Computed values

Task: estimate the DFT-LDA result for an SnS-type monolayer of SnS (at +4% biaxial strain, in a form that is relaxed from a start with the two planes slid opposite ways, and the metals close together between the chalcogens, on the polar form's lattice) (remark: not checked against measurements).
Answer: total energy with respect to the polar structure 384.00 meV per 4-atom cell

Task: estimate the r2SCAN meta-GGA result for single-layer SnS-type Sn₂SSe with upper Sn/S and lower Sn/Se atoms (with no polar displacement, on the polar form's lattice) (remark: not checked against measurements).
Answer: total energy with respect to the polar structure 234.69 meV per 4-atom cell

Q: What does r2SCAN+rVV10 give for single-layer SnS-type Si₂SSe with upper Si/S and lower Si/Se atoms (in a form that is relaxed from a start with the two planes slid opposite ways, and the metals close together between the chalcogens, on the polar form's lattice) (remark: not checked against measurements; the gap closes away from the polar form, so it's sensitive to the k-mesh; the gap closes, so it's sensitive to the k-mesh)?
A: The total energy with respect to the polar structure is -465.33 meV per 4-atom cell.

Task: estimate the r2SCAN meta-GGA result for the SnS-type monolayer SiGeTe₂ with Si and Te in the upper half and Ge and Te in the lower half (in a form that is relaxed from a start with the two planes slid opposite ways, and the metals close together between the chalcogens, on the polar form's lattice) (remark: not checked against measurements; the gap closes away from the polar form, so it's sensitive to the k-mesh; the gap closes, so it's sensitive to the k-mesh).
Answer: total energy with respect to the polar structure -279.02 meV per 4-atom cell

Task: estimate the GGA-PBEsol result for a monolayer of GeS isostructural with SnS (at +2% strain along the zigzag axis with the other axis held, in a form that is relaxed from a start with the two planes slid opposite ways, and the metals close together between the chalcogens, on the polar form's lattice) (remark: not checked against measurements).
Answer: total energy with respect to the polar structure 112.79 meV per 4-atom cell

Task: estimate the GGA-PBEsol result for an SnS-type monolayer of Pb2SeTe (Pb and Se above, Pb and Te below) (in a form with no polar shift, on its own relaxed lattice) (remark: not checked against measurements).
Answer: total energy with respect to the polar structure 0.43 meV per 4-atom cell

Task: estimate the DFT-LDA result for the SnS-type monolayer SnSiTe₂ with Si and Te in the upper half and Sn and Te in the lower half (diagonal-polar structure, own optimized cell) (remark: not checked against measurements).
Answer: total energy with respect to the polar structure 11.23 meV per 4-atom cell

Q: What does r2SCAN+rVV10 give for a SnSiSeTe monolayer of the SnS structure type whose top side carries Si and Se and whose bottom side carries Sn and Te (undisplaced configuration, lattice relaxed independently) (remark: not checked against measurements; the gap closes away from the polar form, so it's sensitive to the k-mesh)?
A: The total energy with respect to the polar structure is 365.71 meV per 4-atom cell.

Q: What does GGA-PBEsol give for a monolayer of GeTe isostructural with SnS (with no polar displacement, on the polar form's lattice) (remark: not checked against measurements; the gap closes, so it's sensitive to the k-mesh)?
A: The total energy with respect to the polar structure is 12.42 meV per 4-atom cell.

Task: estimate the r2SCAN+rVV10 result for an SnS-type monolayer of PbSnSeTe (Sn and Se above, Pb and Te below) (in a form with no polar shift, on its own relaxed lattice) (remark: not checked against measurements).
Answer: total energy with respect to the polar structure 83.54 meV per 4-atom cell

Q: What does r2SCAN+rVV10 give for single-layer SnS-type Sn₂STe with upper Sn/S and lower Sn/Te atoms (diagonal-polar structure, own optimized cell) (remark: not checked against measurements; the gap closes away from the polar form, so it's sensitive to the k-mesh)?
A: The total energy with respect to the polar structure is 52.37 meV per 4-atom cell.

Task: estimate the r2SCAN+rVV10 result for a PbSnSSe monolayer of the SnS structure type whose top side carries Sn and Se and whose bottom side carries Pb and S (undisplaced configuration, lattice relaxed independently) (remark: not checked against measurements).
Answer: total energy with respect to the polar structure 2.95 meV per 4-atom cell